Mo on Al's site in a stack of amorphous Al2O3 between Mo(110) electrodes with 6.2 more O per nm², amorphous Al2O3 region, 9.5 Å away from the last atomic plane of the electrode at interface 2, bonded to 4×O, 8.9×10¹³ cm⁻²
functional: r2SCAN
remark: one site in one model; includes a wider rearrangement of the stack; not checked against measurements
formation energy at the electrode's Fermi level (against bcc Mo and fcc Al): 5.63 eV

O interstitial in an amorphous Ta2O5 stack between TiN(001) electrodes with 5.2 nm⁻² excess O, 2.3 Å into the electrode, measured from interface 1, 8.6×10¹³/cm²
functional: LAK
remark: one site in one model; the defect moves or rebonds away from this site; includes a wider rearrangement of the stack; not checked against measurements
formation energy with EF at the electrode Fermi level, relative to O2 molecules: 0.35 eV

oxygen vacancy in TiN(001)/m-HfO2(010)/TiN(001) stack (+3.7 O/nm²), interface #1, 2.0 Å from the electrode's outermost atomic layer, first shell of 2 Hf and 1 Ti, 9.4×10¹³/cm²
functional: LAK
remark: one site in one model; only metastable here; includes a wider rearrangement of the stack; not checked against measurements
formation energy with EF at the electrode Fermi level, relative to O2 molecules: 6.33 eV
electrode scavenging energy for this O, substituting an interior N that is pushed to or towards the interface, negative if favorable: 7.60 eV
reaction energy for O scavenging from this site by an existing N vacancy in the electrode (negative = exothermic): 2.14 eV
energy to move O from this site to the nearer interface (negative if favorable): 4.05 eV

fluorine substituted for oxygen in a stack of orthorhombic Hf0.5Zr0.5O2 sandwiched between tungsten (001) electrodes, interface #1, 2.1 Å from the electrode's outermost atomic layer, first shell of 2 Hf and 1 W, 7.5×10¹³/cm²
functional: HSE06
remark: one site in one model; not checked against measurements
defect formation energy for electrons exchanged with the electrode Fermi level, with respect to F2 and O2 molecules: 0.53 eV

Al substituting for N in a TiN(001)/monoclinic ZrO2(010)/TiN(001) stack carrying 5.5 extra O atoms per nm², interface 1, 2.0 Å from the electrode's outermost plane, site with 5 Ti neighbours, 9.2×10¹³ per cm²
functional: HSE06
remark: one site in one model; the defect moves or rebonds away from this site; includes another atom's leaving its site; a hybrid's energy for a metal is a doubtful reference; not checked against measurements
formation energy at the electrode's Fermi level (against fcc Al and N2 molecules): -2.64 eV

interstitial oxygen in a stack of amorphous HfO2 sandwiched between Ru(0001) electrodes, interface #1, 2.2 Å from the electrode's outermost atomic layer, 10.5×10¹³/cm²
functional: r2SCAN
remark: one site in one model; includes a wider rearrangement of the stack; not checked against measurements
formation energy with EF at the electrode Fermi level, relative to O2 molecules: -3.65 eV

interstitial O in a stack of amorphous HfO2 between TaN(001) electrodes, 3.3 Å inside the electrode from interface 1, 8.0×10¹³ per cm²
functional: PBEsol
remark: one site in one model; includes a wider rearrangement of the stack; not checked against measurements
formation energy with EF at the electrode Fermi level, relative to O2 molecules: -0.70 eV

F on O's site in a stack of amorphous SiO2 between Mo(110) electrodes with 1.8 more O per nm², 4.6 Å from the electrode's outer plane at interface 1, in the amorphous SiO2, at a site bonded to 2 Si, 8.9×10¹³ per cm²
functional: r2SCAN
remark: one site in one model; includes another atom's leaving its site; includes a wider rearrangement of the stack; not checked against measurements
defect formation energy for electrons exchanged with the electrode Fermi level, with respect to F2 and O2 molecules: 0.69 eV